the gas-phase reaction Ti(OMe)3(OEt) → TiH(OMe)3 + MeCHO was studied in ωB97M(2)//PBE0-D3(BJ) (remark: not checked against measurements; the saddle lies below the separated products), where its one-step enthalpy of the transition state relative to the reactants at 298 K equals 203.2 kJ mol⁻¹.